Simulation summary

learned potential, on a structure that it relaxed and DFT didn't predicts that the (110) facet of Al4Co5Ge (P4/mmm) has a machine-learning force field (MLFF) adsorption energy ΔE_ads of H at a geometry relaxed only with the MLFF of -0.65 eV.
learned potential, on a structure that it relaxed and DFT didn't predicts that the (301) surface of Fe4Pd5 (I4/mmm) (slab: large) has a machine-learning force field (MLFF) adsorption energy ΔE_ads of H at a geometry relaxed only with the MLFF of -0.42 eV, a machine-learning force field (MLFF) adsorption energy ΔE_ads of S at a geometry relaxed only with the MLFF of -1.93 eV and a ΔE_H* − ΔE_S* (ML potential, geometry relaxed by the same potential and not by DFT) of 1.50 eV.
learned potential, on a structure that it relaxed and DFT didn't gives the (100) facet of Ti8ON7 (Fm-3m) a machine-learning force field (MLFF) adsorption energy ΔE_ads of H at a geometry relaxed only with the MLFF of -0.08 eV.
learned potential, on a structure that it relaxed and DFT didn't predicts that the (110) facet of trirutile nickel tantalate (slab: large) has a machine-learning force field (MLFF) adsorption energy ΔE_ads of H at a geometry relaxed only with the MLFF of -1.05 eV.
learned potential, on a structure that it relaxed and DFT didn't predicts that the (10-14) facet of Sc2GeS (R-3m) (slab: large) has a machine-learning force field (MLFF) adsorption energy ΔE_ads of H at a geometry relaxed only with the MLFF of 0.03 eV.